Calculated properties

Fe5Co2Ni (R3m, #160), (0001) in-plane biaxial strain of +3.6% by DFT-PBEsol => net spin moment 2.16 μB/atom